[r²SCAN shifted to the HSE06 gap] Li₂TaNbO₆ [P4mm, no. 99]: n⊥c (λ = 589 nm) = 2.03, nc(589 nm) = 2.05